Calculated properties

bare TiN(100) versus amorphous Si3N4 with 4.3 NH2 and 4.3 NH per nm², initial uptake of RuO4 after the inhibitor ethanethiol (100 Pa; a full layer wherever it stays), precursor at 10 Pa
functional: transition-state theory on optB88-vdW//r2SCAN+rVV10 (no better than guessing on published processes)
remark: r2SCAN+rVV10 missed its lab check on sticking probabilities; first steps on ideal surfaces, not a film's selectivity; one patch of a glass that a learned potential made; the limits are for a further step that takes 1 s or no time; the slab has a lower form; this approach missed its lab check on selectivity; uptake on TiN(100) is rough
lower limit of log10 of the uptake rate on TiN(100) over that on Si3N4 (350 °C): 6.7
upper limit of log10 of the uptake rate on TiN(100) over that on Si3N4 (350 °C): 8.4